| Crystal | Symmetry | Case | Theory | Remark | Result |
|---|---|---|---|---|---|
| quartz (silica) | P3₂21, no. 154 | Zn_Si, charge -2, atom: Si with 4 O at 1.56 to 1.65 Å, 3.1 Å from the defect | r2SCAN meta-GGA | - | net Bader charge on Si in the ground state 3.23 e; Si Bader charge variation ΔQ with respect to the perfect lattice -0.03 e |
| β-Si3N4(0001) with 6.0 NH2 and 6.0 NH per nm² | - | Si atom (in Cl4H2NSi2; bonded to 3 Cl and Si) of the adsorbed product of the step N-Si(SiCl3)Cl2* + NH3 → N-Si(SiCl3)Cl(NH2)* + HCl (earlier: Si2Cl6 binds at N-H and loses Cl as HCl; SiCl3 = trichlorosilyl), coverage 0.67 per nm² | r2SCAN on r2SCAN+rVV10 geometries | the product may have lower forms | net Bader charge of the silicon atom in the ground state 1.81 e; final-state Bader charge of Si, including the core-hole charge 1.31 e; extra electrons in the adsorbate's Bader volumes with the core hole relative to the ground state (overestimate of charge transfer) 0.13 |
| Si(100)-(2×1), with one F on each dimer atom | - | surface Si atom (bonded to F and 2 Si, and to Cl of the adsorbate; 1.5 Å below the adsorbate-free surface's top heavy atom; one of 2 alike) beside reacted Cl2 (split into 2 × Cl (on Si)), coverage 0.85 per nm² | r2SCAN on r2SCAN+rVV10 geometries | other products may be lower | net Bader charge of the silicon atom in the ground state 1.28 e; final-state Bader charge of Si, including the core-hole charge 0.61 e; spread of initial-state Si 2p3/2 binding-energy shifts over like sites (maximum minus minimum) 0.12 eV |